Computed values

Task: estimate the RPBE-D3//r2SCAN+rVV10 result for atomic H adsorbed on amorphous HfO2 with 6.7 F per nm² (coverage of 0.84 nm⁻²) (remark: not checked against measurements; one small patch, and a learned potential made the glass; the surface is metastable, as it has a lower form).
Answer: adsorption energy, defined as E(adsorbate/surface) − E(surface) − E(free adsorbate) -0.62 eV and adsorption energy with respect to 1/2 H2(g) 1.67 eV

Q: What does CCSD(T)-corrected RPA+rSE//r2SCAN+rVV10 give for H2O adsorption on diamond(100)-(2 × 1) with both dimer atoms each bearing one H (molecularly adsorbed at 0.99 per nm²) (remark: not checked against measurements)?
A: The adsorption energy, defined as E(adsorbate/surface) − E(surface) − E(free adsorbate) is -0.12 eV.

Task: estimate the RPBE-D3//r2SCAN+rVV10 result for MeSH adsorbed on amorphous SiO2 with 2.1 OSiMe3 and 2.1 OH per nm² (molecularly adsorbed at 0.69 per nm²) (remark: not checked against measurements; distant slab atoms move, so it may depend on the cell's size; one small patch, and a learned potential made the glass; the surface is metastable, as it has a lower form).
Answer: adsorption energy, defined as E(adsorbate/surface) − E(surface) − E(free adsorbate) -0.49 eV

Q: What does ωB97M-V//r2SCAN+rVV10 give for AlMe3 adsorbed on Si0.5Ge0.5(100)-(2×1), with one Cl on each dimer atom (molecularly adsorbed at 0.82 per nm²) (remark: not checked against measurements; one random arrangement of the alloy; counts from the monomer, though the vapour can be largely dimers; at best metastable, as a reacted form is lower in r2SCAN+rVV10)?
A: The adsorption energy, defined as E(adsorbate/surface) − E(surface) − E(free adsorbate) is -0.45 eV.

Q: What does ωB97M-V//r2SCAN+rVV10 give for trisilylamine adsorbed on Si(100)-(2×1), with one Cl on each dimer atom (coverage 0.85 per nm², intact) (remark: not checked against measurements)?
A: The adsorption energy, defined as E(adsorbate/surface) − E(surface) − E(free adsorbate) is -0.40 eV.

Task: estimate the RPBE//rev-vdW-DF2 result for the adsorbed (CH3)2NNH2 species on the N-terminated (10-11) facet of ε-phase TaN (remark: the same calculation in rev-vdW-DF2 missed its lab check).
Answer: energy of adsorption (negative = exothermic) -0.90 eV and reaction energy to form it from the gases CH4, NH3 and H2 3.01 eV

Q: What does rev-vdW-DF2 give for SiH2(NHtBu)2 adsorbed on bare TiN(100) (coverage 0.56 per nm², intact) (remark: the same calculation in r2SCAN+rVV10 missed its lab check)?
A: The adsorption energy, defined as E(adsorbate/surface) − E(surface) − E(free adsorbate) is -2.12 eV.

Task: estimate the RPBE//rev-vdW-DF2 result for CH3CH(CH3)NC(CH3)NC(CH3)CH3* on Al/Ni-terminated NiAl(110) (remark: the same calculation in rev-vdW-DF2 missed its lab check).
Answer: energy of adsorption (negative = exothermic) 0.37 eV and reaction energy to form it from the gases CH4, NH3 and H2 9.69 eV

Task: estimate the optB88-vdW//rev-vdW-DF2 result for CH3Cl* on Al/Ir-terminated IrAl(110) (remark: the same calculation in rev-vdW-DF2 missed its lab check).
Answer: energy of adsorption (negative = exothermic) -0.43 eV and reaction energy to form it from the gases CH4, HCl and H2 0.40 eV

Task: estimate the optB88-vdW//rev-vdW-DF2 result for CH3C(CH2)OH adsorbed on the Rh (211) facet (remark: the same calculation in rev-vdW-DF2 missed its lab check).
Answer: energy of adsorption (negative = exothermic) -1.79 eV and reaction energy to form it from the gases CH4, H2O and H2 1.52 eV

Task: estimate the r2SCAN+rVV10//rev-vdW-DF2 result for HCOOH on Ru(0001) precovered with 1.3 ethylbenzene molecules per nm² (1.59 nm² cell, PhEt: ethylbenzene) (remark: the same calculation in rev-vdW-DF2 missed its lab check on clean surfaces).
Answer: energy of adsorption (negative = exothermic) -0.89 eV

Q: What does HSE06-D3//r2SCAN+rVV10 give for SiMe3Cl adsorbed on GaN(0001), with NH2 on three in four of the top Ga atoms and NH3 on the rest (coverage 0.95 per nm², intact) (remark: not checked against measurements; the slab has an unscreened polarization field)?
A: The adsorption energy, defined as E(adsorbate/surface) − E(surface) − E(free adsorbate) is -0.48 eV.

Q: What does RPBE give for Br2/(2×2)-O/Ir(111) with a quarter monolayer of fcc-site O (molecularly adsorbed at 0.98 per nm²) (remark: not checked against measurements; at best metastable, as a reacted form is lower in r2SCAN+rVV10)?
A: The adsorption energy, defined as E(adsorbate/surface) − E(surface) − E(free adsorbate) is -0.48 eV.

Q: What does r2SCAN+rVV10//rev-vdW-DF2 give for Ru(dmbd)(CO)3 adsorbed on Ru/Si-terminated CsCl-type RuSi(110) (dmbd: 2,3-dimethylbutadiene) (remark: the same calculation in rev-vdW-DF2 missed its lab check)?
A: The energy of adsorption (negative = exothermic) is -1.00 eV and the ΔE_form (ref. Ru(s), CH4(g), H2O(g), H2(g)) is 11.65 eV.

Q: What does rev-vdW-DF2//r2SCAN+rVV10 give for N,N'-dimethyl-2,4-pentanediimine (enamine) adsorbed on hydroxylated α-Al2O3(0001), with 15.3 bridging OH per nm² (molecularly adsorbed at 0.73 per nm²) (remark: not checked against measurements)?
A: The adsorption energy, defined as E(adsorbate/surface) − E(surface) − E(free adsorbate) is -0.95 eV.

Task: estimate the r2SCAN+rVV10 result for SiH(NMe2)3 adsorbed on hydroxylated hexagonal La2O3(0001), with 10.0 OH per nm² (molecularly adsorbed at 0.83 per nm²) (remark: not checked against measurements; one of several forms of this termination; the surface is metastable, as it has a lower form).
Answer: adsorption energy, defined as E(adsorbate/surface) − E(surface) − E(free adsorbate) -0.94 eV

Q: What does HSE06-D3//r2SCAN+rVV10 give for CF4 on β-Si3N4(0001) with surface coverages of 6.0 OH/nm² and 6.0 NH/nm² (molecularly adsorbed at 0.67 per nm²) (remark: not checked against measurements; the surface is metastable, as it has a lower form)?
A: The adsorption energy, defined as E(adsorbate/surface) − E(surface) − E(free adsorbate) is -0.18 eV.

Task: estimate the ωB97M-V//r2SCAN+rVV10 result for MeOH adsorbed on Ge(100)-(2×1), with one Cl on each dimer atom (molecularly adsorbed at 0.78 per nm²) (remark: not checked against measurements).
Answer: adsorption energy, defined as E(adsorbate/surface) − E(surface) − E(free adsorbate) -0.44 eV

Task: estimate the rev-vdW-DF2 result for acetylacetone (enol) adsorbed on bare Cu(111) (molecularly adsorbed at 1.14 per nm²) (remark: the same calculation in r2SCAN+rVV10 missed its lab check).
Answer: adsorption energy, defined as E(adsorbate/surface) − E(surface) − E(free adsorbate) -0.58 eV

Q: What does vdW-DF2 give for atomic H adsorbed on Mo(110), with half a layer of O in threefold hollows (2×1) (coverage of 0.89 nm⁻²) (remark: not checked against measurements)?
A: The adsorption energy, defined as E(adsorbate/surface) − E(surface) − E(free adsorbate) is -2.60 eV and the adsorption energy with respect to 1/2 H2(g) is -0.15 eV.

Q: What does RPBE//rev-vdW-DF2 give for a cyclo[C(CH2CH3)(SiI3)CHCHCHCH] adsorbate on IrSi(011) with Si termination (axes b < a < c) (remark: the same calculation in rev-vdW-DF2 missed its lab check)?
A: The energy of adsorption (negative = exothermic) is -0.06 eV and the energy of formation from CH4(g), SiH4(g), HI(g) and H2(g) is 6.50 eV.

Q: What does rev-vdW-DF2//r2SCAN+rVV10 give for aniline adsorbed on hydroxylated anatase TiO2(001), with 4.7 terminal OH per nm² (coverage 0.78 per nm², intact) (remark: not checked against measurements; the real surface's reconstruction is left out)?
A: The adsorption energy, defined as E(adsorbate/surface) − E(surface) − E(free adsorbate) is -0.88 eV.

Task: estimate the HSE06-D3//r2SCAN+rVV10 result for F adatom on clean m-ZrO2(001) (coverage of 0.93 nm⁻²) (remark: not checked against measurements; the surface is metastable, as it has a lower form; a bond of the surface opens).
Answer: adsorption energy, defined as E(adsorbate/surface) − E(surface) − E(free adsorbate) -3.61 eV and adsorption energy with respect to 1/2 F2(g) -2.84 eV

Task: estimate the RPBE//rev-vdW-DF2 result for Si-terminated HfSi(210) (lattice constants b < c < a) with adsorbed CH3Cl (remark: the same calculation in rev-vdW-DF2 missed its lab check).
Answer: energy of adsorption (negative = exothermic) -0.25 eV and reaction energy to form it from the gases CH4, HCl and H2 0.69 eV

Q: What does optB88-vdW//rev-vdW-DF2 give for cyclo[C(CH2)CHCHCHCH] adsorbed on Al/Sc-terminated Al3Sc(111) precovered with 12.1 N per nm² (supercell area of 1.16 nm²) (remark: the same calculation in rev-vdW-DF2 missed its lab check on clean surfaces; the surface itself rearranges; the layer rearranges into a lower form than its reference; the layer has a lower arrangement that the search missed; may include a further rebuilding of the surface)?
A: The energy of adsorption (negative = exothermic) is -3.47 eV and the coverage-induced change in adsorption energy from the clean surface (positive if weaker) is -1.02 eV.

Task: estimate the rev-vdW-DF2//r2SCAN+rVV10 result for EtSH adsorbed on hydroxylated bixbyite Y2O3(111), with 3.1 bridging OH per nm² (molecularly adsorbed at 0.52 per nm²) (remark: not checked against measurements; at best metastable, as a reacted form is lower in r2SCAN+rVV10).
Answer: adsorption energy, defined as E(adsorbate/surface) − E(surface) − E(free adsorbate) -0.74 eV

Q: What does rev-vdW-DF2 give for Ti(N(CH3)2)4 adsorbed on Si-terminated C54-TiSi2(111) precovered with 17.6 Ti per nm² (supercell area of 1.82 nm²) (remark: this method missed its lab check on clean surfaces; the program warned about an electronic state)?
A: The energy of adsorption (negative = exothermic) is -3.29 eV.

Q: What does optB88-vdW//rev-vdW-DF2 give for Co(CO)4 on Si-terminated CoSi2(111) (remark: the same calculation in rev-vdW-DF2 missed its lab check)?
A: The energy of adsorption (negative = exothermic) is -1.81 eV and the ΔE_form (ref. Co(s), CH4(g), H2O(g), H2(g)) is 6.41 eV.

Task: estimate the ωB97M-V//r2SCAN+rVV10 result for InMe3 adsorbed on a free monolayer of WS2 (molecularly adsorbed at 0.72 per nm²) (remark: not checked against measurements).
Answer: adsorption energy, defined as E(adsorbate/surface) − E(surface) − E(free adsorbate) -0.63 eV